Simulation summary

At the SevenNet-0 (machine-learned potential) level, Ba4ZrSnTi2O12 in Pmm2 shows a transverse wave speed c_T in a polycrystalline solid of 3.444 km s⁻¹ and a θ_D from elastic constants of 468.2 K.